First-principles data

Hf2MoGe2 (P4/mbm) was studied in PBEsol, where its bulk modulus equals 174 GPa. Ba2CdPBi (Cmc2_1) was studied in MACE-MPA-0+D3(BJ) (machine-learned potential), where its bulk modulus equals 36 GPa. Within PET-OMat-S (machine-learned potential), V2NbB4 (Immm) is found to have a bulk modulus of 260 GPa. Cs3RbPd2H4 (Amm2) was studied in PET-MAD-S 1.6+D3(BJ) (machine-learned potential), where its bulk modulus equals 16 GPa. Within PET-OMat-S (machine-learned potential), HfZr2Cu (P4/mmm) is found to have a bulk modulus of 105 GPa. SrRh6Sn3As (P-6m2) was studied in PET-OMAD-S (machine-learned potential), where its bulk modulus equals 152 GPa. GaNi2Al (Fm-3m) was studied in r2SCAN, where its bulk modulus equals 176 GPa. Sc5Bi4Se (I4/mmm) was studied in SevenNet-0 (machine-learned potential), where its bulk modulus equals 61 GPa. Within r2SCAN, Cd2Zn3S2Se3 (Imm2) is found to have a bulk modulus of 64 GPa. Within SevenNet-0 (machine-learned potential), HfW2 (P6_3/mmc) is found to have a bulk modulus of 224 GPa. Within PBEsol+D3(BJ), Cs2KAsF6 (Fm-3m) is found to have a bulk modulus of 43 GPa. Within PET-OMat-S (machine-learned potential), Mo4GeC2P (P-6m2) is found to have a bulk modulus of 209 GPa.